First-principles data

Hf2Rh6C in Fm-3m, (111) surface, 18.3 Å film by r2SCAN => E_surf 2.46 J m⁻²
Pd3AgTe in P21/m, (010) surface, 4.7 Å film by r2SCAN => mean NN distance 2.665 Å, geometric slab thickness excluding atomic radii 2.940 Å, minimum atomic pair distance r_min 2.633 Å
Ru4Ir4Co, (100)-oriented film, ≈8-Å-thick layer with the outermost Ir substituted by Cu, indices in the ordered crystal's lattice basis by LDA => DOS near E_F (about ±0.2 eV) 1.285 states/eV per atom, spin polarisation of the electronic states near the Fermi level -12.32 %, largest atomic spin magnetic moment 0.887 Bohr magnetons
(110)-oriented cubic Pd2AuBi surface in Fm-3m, 9.3 Å thin film by SCAN+rVV10 (remark: doubtful: it includes the strain energy of another functional's geometry) => E_surf 1.00 J m⁻²
(001)-oriented tetragonal RuNbO4 surface in P-421m, 11.5 Å thin film by r2SCAN+D3(BJ)-ATM => calculated band gap 0.00 eV
triclinic NiSe5SF2 in P1 by BEEF-vdW => directionally averaged hole effective mass (harmonic mean) 0.734 m0
triclinic Mg4SiGe3P2As6 in P1 by HSE06 => ΔH_f -0.38 eV atom⁻¹
Ta5W2CN6 in P3m1, Nb substituting for Ta (site 3 of 5), 6.67% Nb by r2SCAN => unit cell dimension a 2.939 Å, lattice parameter c 20.04 Å, average distance from the dopant site to its 6 nearest neighbors 2.254 Å, per-atom volume change ΔV/V_0 0.056 %
trigonal GaB2P3 in P3m1, neutral phosphorus vacancy (V_P) (site 5 of 6), 48-atom simulation cell by r2SCAN => maximum host-atom displacement 0.834 Å
Ti2Ni-type Hf2Rh by PBEsol => DOS near E_F (about ±0.4 eV) 0.931 states/eV per atom
tetragonal Ca6YSe8 in I4/mmm, cadmium on the calcium site (Cd_Ca), 1 out of 12 by mBEEF (remark: doubtful: it includes the strain energy of another functional's geometry) => substitution energy E_sub 3.65 eV
Lu4Zr3O12 in P-1, neutral O vacancy (site 6 of 6), 38-atom cell by r2SCAN+D3(BJ)-ATM => calculated max. energy gap near E_F 3.085 eV, calculated energy separation between the highest filled and lowest empty states 1.415 eV
(001)-oriented monoclinic Sc5Co2 surface in C2/c, 9.5 Å thin film by BEEF-vdW => work function Φ 3.50 eV
(101)-oriented MoSi2-type Ti2Pd surface, 14.7 Å thin film by HSE06 => work function Φ 3.17 eV
triclinic PtPd8As2 in P-1, neutral palladium vacancy (V_Pd) (next to 2 As), 33-atom simulation cell by PBEsol => DOS near E_F (about ±0.4 eV) 0.713 states/eV per atom
YbAl2Ge2 in P-3m1 by MGGAC => DOS near E_F (about ±0.2 eV) 0.048 states/eV per atom
tetragonal Mg7Sc in I4/mmm, neutral magnesium antisite on the scandium site (Mg_Sc), 72-atom simulation cell by HSE06 => DOS near E_F (about ±0.4 eV) 0.438 states/eV per atom
(11-20)-oriented rhombohedral AgRu surface in R-3m, 8.1 Å thin film by LDA => work function Φ 4.46 eV
(11-20)-oriented rhombohedral HgMgTe2 surface in R3m, 4.6 Å thin film by r2SCAN => ionisation energy 5.70 eV
cubic W6IrCo in Pm-3, neutral cobalt antisite on the iridium site (Co_Ir), 32-atom simulation cell by MS-B86bl => DOS near E_F (about ±0.4 eV) 0.924 states/eV per atom, spin polarisation of the electronic states near the Fermi level -10.82 %, net spin magnetisation per cell 9.096 Bohr magnetons, largest atomic spin magnetic moment 1.431 Bohr magnetons
monoclinic FeTa2O6 in C2/m by r2SCAN => largest atomic spin magnetic moment 3.654 Bohr magnetons [experiment: FeTa2O6 (P42/mnm): ordered moment = 4.08 μB (for Fe)]
PdCoO2 delafossite, antimony on the palladium site (Sb_Pd), 1 out of 7 by r2SCAN => unit cell dimension a 2.828 Å, lattice parameter c 18.06 Å, average distance from the dopant site to its 2 nearest neighbors 2.117 Å, per-atom volume change ΔV/V_0 1.895 %
orthorhombic Sr2Zn4AlSn3 in C222, indium on the zinc site (In_Zn) (site 2 of 3), 1 out of 12 by PBEsol => substitution energy E_sub 0.32 eV
tetragonal LuAlH5F in I4mm by mTASK => effective mass of electrons 0.91 m0